Within N12, Cd2HgSe3 (Cmc21) is found to have a volume per atom of 28.9 Å³/atom. Within DFT-r2SCAN, BeAg2TiO4 (I-42m) is found to have a volume per atom of 12.0 Å³/atom.